Simulation summary

Q: What does r2SCAN shifted to the HSE06 gap give for Cs2LiLa(BO3)2 (space group Pbcm, #57)?
A: The RI at 589 nm (along a) is 1.74, the refractive index nb at 589 nm is 1.73 and the refractive index for 589 nm light polarised parallel to the c-axis is 1.72.